DFT results

scalar-relativistic MP2 run on He–Re pair (neutral atoms, isolated), lowest potential curve found, separated-atom asymptote set to zero (remark: not checked against measurements; less sure, as one determinant describes the pair poorly) finished: V(r = 0.1 Å) = 9244.2 eV
DFT-HSE06 run on Cr_ad on free-standing ML 2H-MoTe2 (remark: the same atoms are lower as another defect; such sites, shapes and spins missed their lab check) finished: M_tot (spin only, q = +1) = 5 μ_B, shortest Cr–Te bond length, charge state +1 = 2.76 Å, elevation of the chromium atom above the sheet's outer plane of atoms with charge +1 = 1.78 Å, QB(Cr) at q = +1 = 0.71 e, shortest Cr–Te bond length, charge state 0 = 2.78 Å, elevation of the chromium atom above the sheet's outer plane of atoms with charge 0 = 1.83 Å
B3LYP-D4/C-PCM run on second transition state in the aqueous cleavage of the Si-O bond of Si(OSiH3)3-OH (a cluster model of SiO2) by OH⁻, 3 further explicit waters, etchant at 1 mol/L, associative path; at this point: Si-O breaks and 2 H transfers finished: silicon–oxygen separation along the bond to the leaving group = 2.114 Å, magnitude of the unstable-mode frequency = 202 1/cm
r2SCAN+rVV10 run on a free-standing (001) film of 4 cation layers cut from polar orthorhombic (Pca21) ZrO2, polar axis c, with 1 × (OH⁻ added on the positive face and H⁺ added on the negative face) per 27 Å² cell (remark: not checked against measurements; sensitive to the arrangement of H) finished: E_vac(P+ face) − E_vac(P− face) = -0.07 eV
scalar-relativistic PBE0 run on Rb–Hg pair (neutral atoms, isolated), lowest potential curve found, separated-atom asymptote set to zero (remark: not checked against measurements) finished: V(r = 0.35 Å) = 10069.0 eV, V(r = 0.4 Å) = 6950.7 eV, V(r = 0.45 Å) = 4892.8 eV, V(r = 0.5 Å) = 3479.4 eV, V(r = 0.6 Å) = 1880.3 eV, V(r = 0.7 Å) = 1100.5 eV
DFT-r2SCAN run on Ti5Si3 (P63/mcm), Li on Si's site (remark: not checked against measurements) finished: solution energy of Li relative to bulk Li and bulk Si = 3.60 eV
HSE06 on r2SCAN geometries run on amorphous In-Ga-Zn oxide (In:Ga:Zn = 5:1:3), In atom (bonded to 5 O; 3.58 Å from the defect) at interstitial H (charge +1; as a hydroxyl; nearest metals In at 2.5 Å, In at 2.5 Å, In at 3.0 Å, In at 3.0 Å and In at 3.0 Å) (remark: such values missed their lab check, which had only other elements; a learned potential made the glass) finished: nuclear quadrupole interaction constant C_Q(¹¹⁵In) = 252 MHz
transition-state theory on r2SCAN+rVV10 run on bare W(110), reaction HfCp(NMe2)3 → C11H22HfN3* + H* (by C-H scission; HfCp(NMe2)3 = (cyclopentadienyl)tris(dimethylamido)hafnium) at a full inhibitor layer of butanal (bound by butanal → C4H7O* + ½ H2; 4.0 per nm²), less one molecule per cell,, 1.48 nm² cell, gas at 10 Pa (remark: not checked against measurements; other bonds change too; with estimated vibrations) finished: log10 of the net rate per site in s⁻¹ at 150 °C, for this reaction in the absence of competing ones = 0.4, log10 of the net rate per site in s⁻¹ at 250 °C, for this reaction in the absence of competing ones = -1.0, log10 of the net rate per site in s⁻¹ at 350 °C, for this reaction in the absence of competing ones = -2.0
RPBE//r2SCAN+rVV10 run on fluorinated monoclinic HfO2(-111) surface at a F coverage of 18.3 nm⁻², reaction Hf(hfac)3* + F* + Hhfac(g) → Hf(hfac)4* + HF(g) at a top Hf atom (originally bonded to already come out onto the surface, 6.3 Å from its site, and has 6 F), rebuilt surface, 1.31 nm² simulation cell (remark: not checked against measurements; crowded by its periodic images; the surface has many rebuilt forms, and lower ones may exist; the surface is metastable, as it has a lower form) finished: energy of reaction for ligand uptake = 1.35 eV
ωB97M-V/C-PCM//B3LYP-D4 run on Si–O bond scission by H3PO4 in water for the SiH2(OH)–OSiH3 cluster model of hydrogen silsesquioxane (HSQ), extra explicit waters: 3, etchant: 1 M, mechanism: associative, path: alternative to the lowest found (remark: this method missed its lab check) finished: activation free energy at 25 °C (largest rise from the reactants or any earlier minimum) = 79.7 kJ mol⁻¹
ωB97X-D3(BJ) run on gaseous MoCp(CO)⁺, triplet, cation of: carbonyl(cyclopentadienyl)molybdenum finished: Hirshfeld charge on Mo = 0.68 e, sum of Hirshfeld atomic charges over the C5H5 ligand = 0.26 e, net Hirshfeld charge on coordinated CO = 0.06 e, Hirshfeld spin density on Mo = 1.74, sum of Hirshfeld atomic spin populations over the Cp ligand = 0.15, Hirshfeld spin on the bound CO = 0.12
DFT-r2SCAN run on amorphous In-Zn mixed oxide with a molar In-to-Zn ratio of 1:5, In atom (with a share of the trapped electrons; neighbours O at 2.09, 2.18, 2.24 and 2.38 Å; nearest metal In at 2.80 Å; 2.05 Å from the defect) at an O vacancy holding one H (charge -1; as H on metal; the missing O was bonded to 3 In; nearest metals In at 2.1 Å, In at 2.1 Å, In at 2.3 Å, In at 3.5 Å and Zn at 3.5 Å) (remark: not checked against measurements; a learned potential made the glass; it may ionize in a larger cell; metals trap two of the electrons, and in HSE06 such forms are almost never as stable as charge +1; without the cell's charged background, about 0.2 eV higher per unit of positive charge; with the core hole its sign may differ) finished: In 1s binding energy shift without final-state effects, relative to the In average in the defect-free film = -0.01 eV, initial-state indium 1s core-electron binding energy minus that of the same atom without the defect = -0.18 eV
scalar-relativistic LDA run on an isolated pair of neutral Cl and Tc atoms, lowest electronic state found, relative to the separate atoms (remark: not checked against measurements) finished: V(r = 2 Å) = -4.384 eV
DFT-r2SCAN run on interfacial Mg in the Cu(111)/N-TiN(111) coincidence interface (N-terminated TiN), optimal segregation site, A = 0.66 nm² per solute, coincidence lattice of 4:3 surface meshes, azimuthal rotation 30°, TiN strained by -2.4% and -2.4% (remark: an idealized interface, with no sites tried inside the TiN; the two sides sheared, so it depends on the coverage) finished: smallest Mg-N spacing around the Mg solute = 2.08 Å, smallest Mg-Cu spacing around the Mg solute = 2.50 Å, smallest Mg-Ti spacing around the Mg solute = 2.87 Å, Bader partial charge of the Mg impurity atom = 1.66 e, Voronoi polyhedral volume of the Mg solute atom = 11.2 Å^3
PBE0-D3(BJ) run on gas-phase reaction B(SiCl3)Cl2 → BCl2 + SiCl3 finished: B-Si bond length to the leaving ligand in the reactant = 2.015 Å, total bond order to the leaving ligand (Wiberg-Mayer analysis) = 0.86, relaxed bond force constant k_relaxed for the bond that dissociates = 221 N/m, QTAIM charge of the leaving ligand in the reactant = 0.51 e, electronic bond dissociation energy without fragment relaxation = 357 kJ mol⁻¹
DFT-r2SCAN run on amorphous Ga-Zn mixed oxide with a molar Ga-to-Zn ratio of 1:2, Ga atom (bonded to 4 O; 3.68 Å from the defect) at an O vacancy (charge +2; the missing O was bonded to 4 Zn; nearest metals Zn at 2.1 Å, Zn at 2.4 Å, Zn at 2.5 Å, Zn at 2.9 Å and Ga at 3.0 Å) (remark: not checked against measurements; a learned potential made the glass; includes a lasting rearrangement of the glass; without the cell's charged background, about 0.2 eV higher per unit of positive charge; with the core hole its sign may differ) finished: Ga 1s binding energy shift without final-state effects, relative to the Ga average in the defect-free film = 0.01 eV, initial-state gallium 1s core-electron binding energy minus that of the same atom without the defect = 0.61 eV
r2SCAN+rVV10 run on clean Si(001)-(2×1) surface, band of the antisymmetric Si-H stretch of SiH3 bonded to Ge (2 modes per cell) at the reacting site after the step SiH4(g) → SiH3* + H* (at neighbouring atoms of two dimers in one row (bare Si and bare Ge)), in-plane cell area of 2.4 nm² (remark: the product may have lower forms) finished: average length of the stretching bonds = 1.483 Å, bond-parallel Cartesian force constant k∥ between the two bonded atoms = 16.9 eV/Å²
B3LYP-D4/C-PCM run on the transition state in the aqueous cleavage of the Si-H bond of SiH3-H by water, 3 further explicit waters, in pure water, direct path with no adduct; at this point: Si-O forms, Si-H breaks and 4 H transfers finished: silicon–hydrogen separation along the bond to the leaving group = 1.655 Å, magnitude of the unstable-mode frequency = 536 1/cm, forming Si–O bond distance = 1.826 Å, angle θ between the incipient bond and the bond to the leaving group (LG) = 174 degrees
ωB97X-D3(BJ) run on gaseous BiBr2⁻, triplet, anion of: bismuth dibromide finished: harmonic vibrational wavenumber (mode 1 of 4, in increasing order) = 28 1/cm, harmonic vibrational wavenumber (mode 2 of 4, in increasing order) = 32 1/cm, harmonic vibrational wavenumber (mode 3 of 4, in increasing order) = 143 1/cm, harmonic vibrational wavenumber (mode 4 of 4, in increasing order) = 153 1/cm
r2SCAN+rVV10 run on single Cu adatom on 4H-SiC(0001), with one H on each top Si atom, unreacted adsorbed state (remark: this method missed its lab check) finished: single-atom adsorption strength relative to the gas-phase atom (higher = more strongly bound) = 0.74 eV
PBEsol + defect scattering theory run on PtAl (P2_13, cubic), substitutional N (N_Pt) in the off-centre configuration (remark: not checked against measurements; only the initial slope, as a whole at.% may add far less; a host atom left its site as it relaxed) finished: specific residual resistivity (dilute limit) = 183 μΩ cm per at.%
PBE0-D3(BJ)//ωB97X-D3(BJ) run on the gas-phase dissociation AlMe2(CH2SiMe3) → AlMe2 + CH2SiMe3 (remark: not checked against measurements) finished: D_0 = 3.46 eV
DFT-r2SCAN run on K at the Σ7 symmetric tilt GB with (321) boundary plane and [-111] rotation axis in fcc Au, replacing gold 2.0 Å from the grain-boundary plane, one solute atom for every 0.95 nm² (remark: this method missed its lab check) finished: ΔE_seg (bulk Au substitutional reference, negative = exothermic segregation) = -0.65 eV
r2SCAN ΔSCF run on amorphous HfO2 between Ti3AlC(001) electrodes, O atom (bonded to 2 Hf at 2.00 to 2.05 Å and 1 Ti at 2.02 Å; 2.0 Å into the amorphous HfO2 from the electrode's outer plane) in a stack (remark: atoms' shifts narrowly missed their lab check; one small model of the interface; the stack's own moments are left out; the shift's zero is unsure by a few tenths of an eV) finished: ΔBE(O 1s) vs. the mean in amorphous HfO2 at 3–5.5 Å from the metal = -0.56 eV